DFT results

formula  case  method  energy of mixing from InGa5Te5Se and AlGa5Te5Se as such sheets [meV/atom]
AlInGa10Te10Se2  two-dimensional (2D) nanosheet  PET-OMAD-S+D3(BJ) (machine-learned potential)  0.028